compound  method  remark  d_min(Ti–Si), adsorbate Ti to surface Si [angstrom]  minimum Ti(ads)-Ti(surf) bond distance [angstrom]  d_min(C–Ti), adsorbate C to surface Ti [angstrom]  longest Ti-C bond length in the adsorbate [angstrom]  maximum C-C bond length within the adsorbate [angstrom]  adsorbate Ti–H bond length [angstrom]
Ti(CH3)Cp2 adsorbed on Si/Ti-terminated Ti5Si3(0001)  rev-vdW-DF2  the program warned about an electronic state; an adsorbate's ring lies on the surface, and has nearly left its metal; some starts fell apart, so it may be short-lived  2.62  2.68  2.22  2.53  1.55  2.14